[r2SCAN+rVV10] RbTlSe₅ [Cm, monoclinic]: elastic constant (C11) = 39.9 GPa, elastic constant (C12) = 22.3 GPa, elastic constant (C13) = 20.9 GPa, elastic constant (C22) = 32.9 GPa, elastic constant (C23) = 15.4 GPa, elastic constant (C33) = 39.9 GPa